Simulation summary

crystal & case & functional & remark & result \\
\hline
CH$_{3}$NH$_{2}$(ads) → CH$_{2}$NH$_{2}$(ads) + H(ads) on HfSi(210) (Si termination, b < c < a setting) & - & harmonic transition-state theory on rev-vdW-DF2 & this method missed its lab check on barriers & log10 of the forward rate coefficient in s⁻¹ at 200 °C 0.3; log10 of the forward rate coefficient in s⁻¹ at 300 °C 2.4; log10 of the forward rate coefficient in s⁻¹ at 400 °C 3.9; log10 k$_{b}$ (s⁻¹ per site, unit coverages) at 300 °C 8.1; log10 of the reaction probability per gas-surface collision at 300 °C -1.6 \\
the reaction MoF6* → MoF5* + F* on Mo(110) precovered with 7.1 F per nm² & 1.12 nm² cell & harmonic transition-state theory on rev-vdW-DF2 & this method missed its lab check on clean surfaces' barriers; the layer rearranges into a higher form than its reference, and a lower one may exist; an adsorbed state may be short-lived; no saddle, as the path falls straight to the products; further bonds break past the saddle & log10 of the forward rate coefficient in s⁻¹ at 200 °C 11.0; log10 of the forward rate coefficient in s⁻¹ at 300 °C 11.0; log10 of the forward rate coefficient in s⁻¹ at 400 °C 10.9 \\